Calculated properties

Cs2PbBr6 (space group P21/c)
functional: r2SCAN+rVV10
net spin moment: 0.00 Bohr magnetons per atom

BaNiSi (space group Pnma, #62), (100)-oriented surface, no spin
functional: DFT-r2SCAN
E_surf: 0.78 J/m2

SrAgSn (space group Pnma, #62), (101)-oriented surface
functional: DFT-PBE
work function: 2.78 eV

BiInP2S6 (space group P21)
functional: HSE06+D3
theoretical minimum direct band gap: 2.03 eV
density: 4.12 g/cm^3
decomposition energy (negative if stable): 57 meV atom⁻¹

YScAg₂ (space group Fm3̄m, #225), (100)-oriented surface
functional: DFT-PBE
E_surf: 1.21 J/m2

Sc₂Al₆H (space group Imm2, #44)
functional: DFT-r2SCAN
average volume per atom: 15.5 Å³/atom

Ti2Hg2C (space group P-3m1)
functional: DFT-r2SCAN
density: 10.48 g/cm^3
decomposition energy (negative if stable): -17 meV atom⁻¹
atomisation energy per atom: 4.14 eV atom⁻¹
DOS at the Fermi level: 0.40 per eV per atom

ThScGe (space group I4/mmm, #139)
functional: DFT-r2SCAN
density: 7.86 g/cm^3
atomisation energy per atom: 5.34 eV atom⁻¹
DOS at the Fermi level: 0.665 per eV per atom

ZrSe₂S (space group P2₁/m, #11)
functional: r2SCAN+rVV10
density: 5.13 g/cm^3
decomposition energy (negative if stable): -22 meV atom⁻¹
atomisation energy per atom: 4.95 eV atom⁻¹

beryllium silicate (Be₂SiO₄) (space group P2₁/c, #14), neutral silicon vacancy defect, Si-rich
functional: DFT-r2SCAN
defect formation enthalpy ΔHf: 14.40 eV

zirconium pentatelluride (ZrTe₅) (space group Cmcm, #63), (010)-oriented surface
functional: DFT-PBE
E_surf: 0.01 J/m2

PdCdSb (space group F-43m)
functional: DFT-PBE
average volume per atom: 22.5 Å³/atom

InSnF₃ (space group P1̄, #2)
functional: DFT-r2SCAN
effective hole mass mh* along the direction of largest mass: 1.78 m₀
vertical energy spacing from the valence band edge to the next band below: 1.10 eV
minimum CB to CB+1 separation ΔE_min around the CBM: 0.98 eV
closest approach in energy of the top valence band to the next lower band around the VBM: 0.44 eV
magnitude of the exchange splitting of the conduction band edge: 0.00 eV
absolute VBM offset between spin channels: 0.00 eV

K2Cr2O7 (space group C2/c)
functional: r2SCAN+U
net spin moment: 0.00 Bohr magnetons per atom

L10 TiGa
functional: r2SCAN+rVV10
net spin moment: 0.00 Bohr magnetons per atom

LiTlF₄ (space group I4₁/a, #88), (112)-oriented surface
functional: band alignment in G0W0 (on r2SCAN's bands)
E_vac − E_VBM at the G0W0 level: 11.40 eV
depth of the G0W0 conduction band minimum below the vacuum level at the most stable surface: 5.38 eV